DFT results

[r2SCAN+SOC] Nb3Au in Pm-3n, In substituting for Au, 1 in 8 (remark: doubtful: it includes the strain energy of another functional's geometry): substitution energy = 0.37 eV
[DFT-r2SCAN] Al4N2PAs(11-20) surface in P3m1, no. 156, slab thickness = 7.0 Å: ionization potential (IP) = 5.28 eV
[DFT-PBEsol] Ca6Mg2O(111) surface in Fm-3m, no. 225, slab thickness = 11.7 Å: γ_surf = 0.64 J/m^2
[EAM (force field)] Ti3PdNi2 in P4/mmm, no. 123 (remark: doubtful: it relaxed to a cell whose proportions differ from the given one's by over 8%): bulk modulus B = 130 GPa
[DFT-r2SCAN] La2CuZn4Ga3 in P-4m2, no. 115: DOS near EF (about ±0.4 eV) = 0.435 states/eV per atom
[r2SCAN+D3(BJ)-ATM] Ca4AuZn(101) surface in P4/mmm, no. 123, slab thickness = 10.5 Å: WF = 2.74 eV
[N12] AuAg12In2Sn in P4mm, neutral Au interstitial, 32-atom cell, from the pure elements (remark: doubtful: it includes the strain energy of another functional's geometry): formation enthalpy = 2.40 eV
[DFT (LDA)] KBiSTe(11-20) surface in R3m, no. 160, slab thickness = 6.4 Å (remark: doubtful: it includes the strain energy of another functional's geometry): γ_surf = 0.64 J/m^2
[SevenNet-0 (machine-learned potential)] Ba2Au3Sn4Ge in P-4m2, no. 115, neutral vacancy on the Sn sublattice (V_Sn) (site 2 of 3), 30-atom simulation cell, with respect to the elemental phases: formation enthalpy = 0.78 eV
[BEEF-vdW] SrMgAu2Ga2 in C2/m, no. 12: DOS near EF (about ±0.4 eV) = 0.358 states/eV per atom
[rVV10] HfZr2Se2Te4 in Cm, no. 8, 2D slab, 1-layer: calculated band gap = 0.00 eV
[revTPSS] NaSrAs in F-43m (remark: doubtful): hole effective mass (harmonic mean over directions) = 1.172 m_e
[DFT-HSE06] Rb2LiCdF6 in Fm-3m, neutral Rb interstitial, 40-atom cell (remark: doubtful: the average over energy may be far from the value at the Fermi level itself, and can even change the other way): DOS near EF (about ±0.4 eV) = 0.384 states/eV per atom
[rVV10] Si3Ge2Sn in Cm, no. 8: calculated highest occupied to lowest unoccupied eigenvalue gap = 0.181 eV
[vdW-DF-cx] TaNbO5(010) surface in P21/m, no. 11, slab thickness = 9.6 Å: ionization potential (IP) = 6.26 eV
[DFT-r2SCAN] MgFe6Ge4(10-11) surface in R-3m, no. 166, slab thickness = 4.2 Å: DOS near EF (about ±0.2 eV) = 0.569 states/eV per atom, spin polarisation in the vicinity of the Fermi level = -46.64 %, maximum local spin moment = 2.974 μ_B